First-principles data

With r²SCAN, we obtain for ScZr$_{3}$P$_{4}$ (space group P2/c, monoclinic) an average QTAIM atomic volume of Sc of 10.4 Å3, an average QTAIM atomic volume of Zr of 13.6 Å3 and an average QTAIM atomic volume of P of 24.3 Å3.